According to r2SCAN+U, CoMnO2(BO3) [C2] has a density of 5.05 g/cm³ and an energy above competing phases of 35 meV/atom.
At the r2SCAN level, Al6B [P-3m1] shows a density of 2.81 g/cm³, an energy above competing phases of 22 meV/atom, a cohesive energy of 3.95 eV/atom and a states at Fermi level of 0.31 per eV per atom.
At the r2SCAN level, Sr2MoOS3 [P-1] shows a density of 4.05 g/cm³, an energy above competing phases of 132 meV/atom and a cohesive energy of 4.95 eV/atom.
According to r2SCAN+U, Ni2Ga2O5 [C2/m] has a density of 6.23 g/cm³ and an energy above competing phases of 41 meV/atom.
According to r2SCAN, Pb2ScOsO6 [R3] has a density of 7.36 g/cm³, an energy above competing phases of 48 meV/atom and a cohesive energy of 5.34 eV/atom.
At the r2SCAN level, Sc4B [Cmcm] shows a density of 3.06 g/cm³, an energy above competing phases of 165 meV/atom, a cohesive energy of 4.57 eV/atom and a states at Fermi level of 0.51 per eV per atom.
At the r2SCAN level, Mn2Ti3N5 [P4/mmm] shows a density of 5.71 g/cm³, an energy above competing phases of 4 meV/atom, a cohesive energy of 5.85 eV/atom and a states at Fermi level of 0.36 per eV per atom.
According to r2SCAN+rVV10, Te2SO7 [Pmn21] (spin-restricted) has a density of 4.65 g/cm³ and a cohesive energy of 4.07 eV/atom. Measurements on Te2SO7 (Pmn21) find a density of 4.61 g/cm³ (calculated from X-ray cell).
At the r2SCAN+U level, Ni3SiO5 [P21/m] shows a density of 5.40 g/cm³ and an energy above competing phases of 11 meV/atom.
According to r2SCAN, Ba2MgIrO6 [P63mc] has a density of 7.05 g/cm³, an energy above competing phases of 35 meV/atom and a cohesive energy of 5.27 eV/atom.
According to r2SCAN+U, ZnCoMn2O4 [I-42m] has a density of 4.94 g/cm³ and an energy above competing phases of 29 meV/atom.
According to r2SCAN+U, SrY2NiO5 [Pbcm] has a density of 5.30 g/cm³ and an energy above competing phases of 120 meV/atom.
According to r2SCAN+rVV10, Nb2OTe2 [P21/m] has a density of 6.80 g/cm³, an energy above competing phases of 86 meV/atom, a cohesive energy of 5.44 eV/atom and a states at Fermi level of 0.31 per eV per atom.
According to r2SCAN+U, Cu3HgMnSbO6 [C2] has a density of 6.91 g/cm³, an energy above competing phases of 101 meV/atom and a states at Fermi level of 0.08 per eV per atom.
At the optB86b-vdW level, SbBr4Cl5 [P-1] shows a density of 3.18 g/cm³ and an energy above competing phases of 60 meV/atom.
According to r2SCAN, Cd2InSbTe2 [Imm2] has a density of 5.61 g/cm³ and an energy above competing phases of 27 meV/atom.
At the r2SCAN level, Ag2AlSn3Ge3 [Cmcm] shows a density of 5.99 g/cm³, an energy above competing phases of 68 meV/atom, a cohesive energy of 3.37 eV/atom and a states at Fermi level of 0.12 per eV per atom.
According to r2SCAN+rVV10, Ba2BiBr [R-3m] has a density of 5.53 g/cm³ and a cohesive energy of 3.82 eV/atom.
According to r2SCAN, CrGa2 [P4/mmm] has a density of 6.60 g/cm³, a cohesive energy of 3.11 eV/atom and a states at Fermi level of 0.408 per eV per atom.
At the r2SCAN level, Rh5Sn3 [Pbam] shows a density of 11.31 g/cm³, an energy above competing phases of 4 meV/atom, a cohesive energy of 5.02 eV/atom and a states at Fermi level of 0.69 per eV per atom.
According to r2SCAN+D4, P4S10 [R3] has a density of 1.75 g/cm³ and an energy above competing phases of 28 meV/atom. In experiments on P4S10 (P4S10, P-1), the density is 2.09 g/cm³.
According to r2SCAN, TaW2N5 [Pca21] has a density of 12.13 g/cm³ and an energy above competing phases of 30 meV/atom.
At the r2SCAN level, Ba2La2NiAs4 [P21/m] shows a density of 5.59 g/cm³, an energy above competing phases of 76 meV/atom, a cohesive energy of 4.45 eV/atom and a states at Fermi level of 0.43 per eV per atom.
At the r2SCAN level, YSc2Ge [Cmcm] shows a density of 4.41 g/cm³, an energy above competing phases of 44 meV/atom, a cohesive energy of 4.61 eV/atom and a states at Fermi level of 0.90 per eV per atom.
At the r2SCAN+rVV10 level, Si3PCl [Pmn21] shows a density of 2.27 g/cm³ and a cohesive energy of 4.26 eV/atom.
According to r2SCAN+rVV10, Bi [P63mc] has a density of 9.36 g/cm³, an energy above competing phases of 34 meV/atom, a cohesive energy of 2.49 eV/atom and a states at Fermi level of 0.14 per eV per atom. Experimentally, Bi (R-3m) has a cohesive energy of 209.6 kJ/mol (sublimation enthalpy to atoms). Experimentally, Bi (phase not stated) has a density of 9.8 g/cm³ (solid phase).
At the r2SCAN+rVV10 level, P2O5 [P21] shows a density of 2.51 g/cm³ and a cohesive energy of 5.15 eV/atom. In the lab, P4O10 (H-form, R3c) shows a density of 2.3 g/cm³. In the lab, P4O10 (phase not stated) shows a cohesive energy of 1612.8 kcal/mol (298 K, crystalline, thermochemical).
At the r2SCAN+U+rVV10 level, FeTiSnO6 [Cm] shows a density of 4.75 g/cm³ and an energy above competing phases of 89 meV/atom.
According to r2SCAN+rVV10, NbTeF2 [C2/m] has a density of 5.01 g/cm³, a cohesive energy of 4.84 eV/atom and a states at Fermi level of 0.147 per eV per atom.
According to r2SCAN, BaCo2N2 [P-3m1] has a density of 6.98 g/cm³, an energy above competing phases of 348 meV/atom, a cohesive energy of 4.27 eV/atom and a states at Fermi level of 0.41 per eV per atom.
At the r2SCAN level, CuSi2 [Pmma] shows a density of 3.99 g/cm³, an energy above competing phases of 42 meV/atom, a cohesive energy of 4.40 eV/atom and a states at Fermi level of 0.10 per eV per atom.
At the r2SCAN level, SiO2 [Pn-3m] shows a density of 3.71 g/cm³, an energy above competing phases of 338 meV/atom and a cohesive energy of 6.13 eV/atom. In the lab, SiO2 (amorphous, fused quartz) shows a density of 2200 kg/m³ (298 K). In the lab, SiO2 (quartz, P3121) shows a cohesive energy of 434 kcal/mol.